Computed values

DFT (PBEsol) predicts that orthorhombic PbSnS2 in Pmmn, orthorhombic (remark: without LO-TO splitting) has a maximum zone-center phonon frequency (no LO-TO splitting) of 221 1/cm.